Computed values

Within r2SCAN, Sr2ZnUO6 [P21/c] is found to have a ΔEf of -3.0 eV atom⁻¹.
AlCuHo [P-62m, hexagonal] was studied in r2SCAN, where its ΔEf equals -0.5 eV atom⁻¹.
Within r2SCAN, Hf2Te [C2/m, monoclinic] is found to have a ΔEf of -0.6 eV atom⁻¹.
Within r²SCAN+rVV10, XeTe2O2F10 [P2_1/c, monoclinic] is found to have a ΔEf of -1.7 eV atom⁻¹.
SnZn10Rh18B8 [P4/mbm, tetragonal] was studied in r2SCAN, where its ΔEf equals -0.5 eV atom⁻¹.
NbPSe [Immm] was studied in r2SCAN, where its ΔEf equals -0.8 eV atom⁻¹.
Within r²SCAN+rVV10, monoclinic Sn5Cu6 is found to have a ΔEf of 0.0 eV atom⁻¹. Experiment gives it a formation enthalpy of -77.4 kJ/mol, or -0.07293 eV/atom (η', 298 K).
Within HSE06, Mo3Zn2O8 [P6_3mc, hexagonal] is found to have a ΔEf of -1.8 eV atom⁻¹.
Within r²SCAN+U, YCo8O16P3F4 [P1, triclinic] is found to have a ΔEf of -2.0 eV atom⁻¹.
Cd8Mg7CaTe8Se8 [P1, triclinic] was studied in HSEsol, where its ΔEf equals -1.0 eV atom⁻¹.
Within r²SCAN+U, Ti7YSi8O28 [P1, triclinic] is found to have a ΔEf of -3.2 eV atom⁻¹.
Within HSE06, In3AgAs2Se2 [P-4m2, tetragonal] is found to have a ΔEf of -0.4 eV atom⁻¹.
Within r2SCAN, SnHf3Sr4O12 [P-1, triclinic] is found to have a ΔEf of -3.4 eV atom⁻¹.
LiMnI3 [R-3] was studied in r²SCAN+U, where its ΔEf equals -1.0 eV atom⁻¹.
A-site-ordered perovskite Mn4Cu3SmO12 was studied in r2SCAN, where its ΔEf equals -1.9 eV atom⁻¹.
Fe2Y2Si2B [Cm, monoclinic] was studied in r2SCAN, where its ΔEf equals -0.3 eV atom⁻¹.
Within r2SCAN, Sr4BiZrV6O22 [P1] is found to have a ΔEf of -2.9 eV atom⁻¹.
Within r2SCAN, Ga16Fe3Sc4 [P4/mmm, tetragonal] is found to have a ΔEf of -0.4 eV atom⁻¹.
Within r²SCAN+rVV10, Sc5Sb4Te [Immm, orthorhombic] is found to have a ΔEf of -1.2 eV atom⁻¹.
Within r2SCAN, TaScN2 [P6_3/mmc, hexagonal] is found to have a ΔEf of -1.9 eV atom⁻¹.
Within r²SCAN+rVV10, Bi7CoSb24S48 [P1] is found to have a ΔEf of -0.3 eV atom⁻¹.
Cs2NaAlP2 [Ibam] was studied in r²SCAN+rVV10, where its ΔEf equals -0.7 eV atom⁻¹.
Within r2SCAN, Ca12Ti11GeB24O72 [P-1, triclinic] is found to have a ΔEf of -3.0 eV atom⁻¹.
Within r²SCAN+rVV10, Sn2CaF6 [P-1, triclinic] is found to have a ΔEf of -3.1 eV atom⁻¹.